CsPdBr3 in C2/m, #12, (010) surface plane, 16.1 Å film / mBEEF / EA 4.78 eV
ZnInGeAs3 in Cm, (010) surface, 4.1 Å film / SOGGA / EA 3.81 eV
Zn2HfO4 in Pbam, #55, (010) surface plane, 14.4 Å film / HSE06 / EA 2.40 eV
AsP3, substitutional Se impurity at the As site in a sheet, 1 in 12 / PBEsol (remark: doubtful) / EA 4.60 eV